Formula; Symmetry; Functional; Static permittivity ε_s in the screened Coulomb potential of a point charge
Au₂SnTeS₂; No. 44; r2SCAN+rVV10; 16.2
cadmium disulfate (CdS₂O₇); No. 14; DFT (r2SCAN); 5.9
alpha-magnesium antimonide; -; r2SCAN+rVV10; 25.2
Y₃GaS₆; No. 36; DFT (r2SCAN); 12.8
copper thiophosphate (Cu₃PS₄); No. 31; DFT (r2SCAN); 9.9
sulvanite-type copper vanadium telluride; No. 215; r2SCAN+rVV10; 11.4
CdBe₄Te₅; No. 82; r2SCAN+rVV10; 8.9
fergusonite-type samarium tantalate; -; DFT (r2SCAN); 17.8